| Crystal | Space group | Case | Theory | Remark | Result |
|---|---|---|---|---|---|
| ordered Mg₀.₇₅Zn₀.₂₅O | Cm, monoclinic | gold-for-magnesium substitution (site 1 of 3), 1 in 12 | MS0 | - | net μ_spin per cell 0.999 Bohr magnetons; max. atomic spin moment ms 0.375 Bohr magnetons |
| Sn3Si3N8 | C2 | neutral N vacancy (site 1 of 4), 28-atom cell | r2SCAN | - | net μ_spin per cell 1 Bohr magnetons; max. atomic spin moment ms 0.137 Bohr magnetons |
| MgGeAs₂ | I4̄2d, tetragonal | cobalt-for-germanium substitution, 1 in 10 | LDA | - | net μ_spin per cell 1 Bohr magnetons; max. atomic spin moment ms 0.890 Bohr magnetons |
| AlBr₄ | P1̄, triclinic | neutral interstitial hydrogen atom, 30-atom cell | r2SCAN+rVV10 | - | net μ_spin per cell 1 Bohr magnetons; max. atomic spin moment ms 0.805 Bohr magnetons |
| Sb₂STe₂ | Cm, monoclinic | bromine-for-sulfur substitution (3-fold site), 1 in 6 | EV93 | doubtful | net μ_spin per cell 0.340 Bohr magnetons; max. atomic spin moment ms 0.031 Bohr magnetons |
| CdZnO2 | Cm | Cu substituting for Cd (site 2 of 2), 12.5% Cu | LDA | doubtful | net μ_spin per cell 0.002 Bohr magnetons; max. atomic spin moment ms 0.001 Bohr magnetons |
| Ba₂LaRuO₆ | P1̄, triclinic | lutetium-for-barium substitution, 25% Lu | WC | not the ground state | net μ_spin per cell 5 Bohr magnetons; max. atomic spin moment ms 1.708 Bohr magnetons |
| Ni2Mo3O8 | P63mc | neutral Mo vacancy, 26-atom cell | r2SCAN+rVV10 | - | net μ_spin per cell 8 Bohr magnetons; max. atomic spin moment ms 1.657 Bohr magnetons |
| BeCu₂Br₄ | I4̄2m, tetragonal | tellurium-for-bromine substitution, 1 in 20 | PBEsol | - | net μ_spin per cell 1 Bohr magnetons; max. atomic spin moment ms 0.197 Bohr magnetons |
| Mg3Cd2ZnS6 | P3m1 | Al substituting for Zn, 1 in 4 | r2SCAN | doubtful: the moment doesn't fit the electron count, so bands are partly filled on this k-mesh | net μ_spin per cell 0.555 Bohr magnetons; max. atomic spin moment ms 0.026 Bohr magnetons |
| ordered Rb₀.₅K₁.₅AgSb | Pm, monoclinic | neutral vacancy on the potassium sublattice (site 3 of 3), 32-atom cell | TPSSh | doubtful | net μ_spin per cell 1 Bohr magnetons |
| Ba4GeTeI2 | P2/m | neutral Ge-on-Te antisite, 32-atom cell | PBEsol | doubtful: the moment doesn't fit the electron count, so bands are partly filled on this k-mesh | net μ_spin per cell 1.675 Bohr magnetons; max. atomic spin moment ms 0.280 Bohr magnetons |
| hexagonal Gd₂O₃ | P3̄m1, trigonal | - | HSE06 | - | net μ_spin per cell 84 Bohr magnetons; max. atomic spin moment ms 6.916 Bohr magnetons |
| ordered In₀.₇₅Ga₀.₁₂₅Al₀.₁₂₅N | Pm, monoclinic | neutral vacancy on the nitrogen sublattice (site 6 of 8), 32-atom cell | PBEsol | doubtful | net μ_spin per cell 0.294 Bohr magnetons; max. atomic spin moment ms 0.012 Bohr magnetons |
| ordered Cs₀.₄Li₀.₆I | C2/m, monoclinic | tellurium-for-iodine substitution (3-fold site), 20% Te | r2SCAN | - | net μ_spin per cell 1 Bohr magnetons; max. atomic spin moment ms 0.490 Bohr magnetons |
| beta-HgB₄O₇ | - | neutral vacancy on the boron sublattice (site 2 of 2), 48-atom cell | PBEsol | - | net μ_spin per cell 3 Bohr magnetons; max. atomic spin moment ms 0.500 Bohr magnetons |